Formula, Space group, Case, Functional, Remark, Result
short-circuited Pt(001)/PbTiO₃(001)/Pt(001) capacitor with a tetragonal P4mm film, -, "17 cation planes thick, ending in PbO, fcc Pt strained to fit the film, abrupt single-domain model, with La in place of all the outermost cations at its top interface, at the top electrode", LDA on r2SCAN+rVV10 geometries, "the same calculation in r2SCAN+rVV10 missed its lab check; carriers spilled into the film in r2SCAN+rVV10, so barriers and fields reflect a pinned band edge, not the interface; a band edge is near the Fermi level in r2SCAN+rVV10, so carriers may spill into the film; includes any change in the interface's bonding", change in the electron barrier on polarization switching (pointing away from the electrode minus toward it) 1.87 eV
baddeleyite-type HfO₂, -, "Va_O center, charge -1, spin 1/2, on the O site with 4 Hf at a mean 2.20 Å, about C1 symmetry, nucleus: Hf with 6 O at 2.02 to 2.29 Å, 3.27 Å from the atom with the most spin", r2SCAN on HSE06 geometries, "hardly checked against measurements for such a metal; the orbital term is left out, and may be large; the isotropic part lacks core polarization", isotropic ¹⁷⁷Hf hyperfine coupling a -8.90 MHz; axial ¹⁷⁷Hf hyperfine coupling b (A∥ = a + 2b) 3.14 MHz
"sphalerite-type AlN with B and Y occupying 12.5% and 12.5% of the cation sublattice, respectively", -, "stress-free, one quasi-random Al36B6Y6N48 cell", HSE06 on r2SCAN+rVV10 geometries, not checked against measurements, energy relative to the wurtzite phase 55.1 meV per formula unit
H-terminated Si(001)-(2×1) except at the reaction site, -, "reaction SnH3* + H* → SnH2* + H2(g) (elimination from an adsorbed fragment; the group's H leaves with the other site's H) at neighbouring atoms of two dimers in one row (Ge-SnH3 and Ge-H), 2.36 nm² cell", RPBE//r2SCAN+rVV10, not checked against measurements; the path's product lies well above the lowest, reaction energy (to the separated products) 1.47 eV
adsorbed N₂H₄ on the iridium (111) surface already bearing 1.9 methylcyclopentadienyl groups per square nanometer, -, 1.61 nm² cell, r2SCAN+rVV10//rev-vdW-DF2, the same calculation in rev-vdW-DF2 missed its lab check on clean surfaces, adsorption energy (negative if bound) -1.45 eV
Mo(CH₃)Cl* fragmentation step giving MoCl* + CH₃* on an Mo(110) slab, -, -, RPBE//rev-vdW-DF2, this method puts whole depositions too far uphill, reaction energy (each species adsorbed separately) 0.17 eV
Ru(0001) (clean surface), -, "Cl atom (in Cl4W; bonded to W, and to Ru of the surface; one of 3 alike) of the adsorbed product of the step WCl5 → WCl4* + Cl*, coverage 0.99 per nm²", r2SCAN+rVV10, the product may have lower forms, bond length Cl-W 2.40 Å; bond length Cl-Ru (to the surface) 2.43 Å; height above the adsorbate-free surface's top heavy atom 2.5 Å
Al₂Cu, I4/mcm, "bound Cl–vacancy pair, with the vacancy on the Cu site,, Cl next to 4 Al and 2 Cu, one Al atom moved from its own site to a site of Cu, including the vacancy's formation, Cl taken from Cl2 gas, removed Cu referred to the pure element", PBEsol on rescaled r2SCAN geometries, not checked against measurements, solution energy (without zero-point energy) 1.69 eV; solution energy (with zero-point energy from r2SCAN) 1.71 eV
β-N₄Si₃, -, "Feᵢ center, net spin 2 μB at charge 0 and 3 μB at charge -1, in a metastable form at charge -1", HSE06, such energies were too low in their lab check, vertical photoionization energy (electron release from charge -1) 2.48 eV; vertical emission energy if radiative (hole capture at charge -1) 3.29 eV
bare RuAl (110) substrate, -, surface Ru atom (bonded to 6 Al and 4 Ru; level with the surface's top heavy atom; one of 8 alike), r2SCAN ΔSCF on r2SCAN+rVV10 geometries, "its lab check passed, but had no case like this", core-level Ru 3d5/2 binding-energy shift (relative to the substrate's own line) -0.13 eV; initial-state part of the Ru 3d5/2 shift (relative to the substrate's own line) 0.00 eV; final-state (screening) part of the Ru 3d5/2 shift (relative to the substrate's own line) -0.13 eV
stepped H-covered Si(001)-(2×1) with SB steps of the rebonded type, -, "reaction Ge2H6(g) + H* → GeH3* + GeH4(g) (exchange with a surface group; the molecule's Ge atom gives one of its own H atoms to the leaving group, and takes the surface's) at a surface Si atom that is rebonded to a step, 4.73 nm² cell", r2SCAN+rVV10, -, zero-point correction to the adsorption energy before reaction 0.01 eV; zero-point correction to the reaction energy (from the separated reactants to the separated products) -0.02 eV
amorphous InGaZnO₄ containing an O_i defect, -, "at a site where it rests at charge 0 as a peroxide ion, with O bonded to Ga at 1.98 Å, Zn at 2.23 Å, In at 2.25 Å, and O bonded to Ga at 1.97 Å, Zn at 2.43 Å", DD-PBE0, "a learned potential made the glass; not checked against measurements, and a related check on crystals missed; a single hole may be bound too weakly; one site in one model", transition level below conduction band (0/-1) 1.62 eV; transition level below conduction band (-1/-2) 1.89 eV; transition level above valence band (0/-1) 1.81 eV; transition level above valence band (-1/-2) 1.54 eV
bixbyite O₃Y₂, -, Si_O center, DD-RSH-CAM, an unsure finite-size correction; the host's gap may be too wide, transition level above valence band (+6/+5) 3.09 eV; transition level below conduction band (+6/+5) 3.99 eV
cerium-doped R3m InGaZnO₄ with a dopant concentration of 1.4×10²¹ cm⁻³ (11.1% of the gallium sites), -, "crystal with Ga and Zn in separate layers, periodic array of neutral dopants, at the undoped r2SCAN lattice, no spin-orbit coupling", TASK on r2SCAN geometries, "not checked against measurements; the band is ill-defined, so it's taken as rigid; dopant states pin the Fermi level, so the carrier count is an estimate", Fermi level above the conduction band edge 0.487 eV
gaseous ZrEtCl2⁺, -, "singlet, cation of: dichloro(ethyl)zirconium", ωB97X-D3(BJ), -, Zr-C distance (center to ligand) 2.119 Å; Zr-Cl distance (center to ligand) 2.276 Å; C-Zr-Cl angle 109 degrees; Cl-Zr-Cl angle 119 degrees
"amorphous mixed oxide of indium, gallium and zinc in the atomic proportions 3:2:1", -, "O atom (bonded to 2 In, 1 Ga and 1 Zn; 3.89 Å from the defect) at an O vacancy holding one H (charge +1; as H on metal; the missing O was bonded to 3 In and 1 Ga; nearest metals In at 1.9 Å, In at 2.2 Å, In at 2.6 Å, Ga at 2.7 Å and In at 3.8 Å)", LAK on r2SCAN geometries, such values missed their lab check; a learned potential made the glass, quadrupole coupling C_Q of ¹⁷O -2.60 MHz